Crystal	Space group	System	Theory	Formation energy per atom [eV/atom]
SrTaCu2As3	P2221, No. 17	-	r2SCAN	-0.56
GaAlBN3	Cc, No. 9	-	r2SCAN	-1.04
Sr3Tc2O7	I4/mmm	-	HSE06	-2.39
Co3Sn2Si6	C2/m, No. 12	no spin	r2SCAN	-0.27
Ge3MoO6	P312, No. 149	-	r2SCAN+U	-1.60
Au2O	Pn-3m, No. 224	-	r2SCAN+U	0.01
La3Hf4N3	P3, No. 143	-	r2SCAN	-1.14
AlPS4	P-42c, No. 112	-	rev-vdW-DF2	-0.61
AgBi2SbO6	Pm	-	r2SCAN+rVV10	-1.30
SrSnSb2	P212121, No. 19	-	r2SCAN+rVV10	-0.56
VMnC	P4/nmm, No. 129	-	r2SCAN	-0.38
ZrTiMn2Ge2	P-62m, No. 189	-	r2SCAN	-0.64